Task: estimate the PBEsol result for Pb5SSe2Te2 (R-3m) (R-3m order with 14% unlike pairs).
Answer: total energy minus that of the R-3m configuration in which 29% of pairs are unlike 0.097 meV atom⁻¹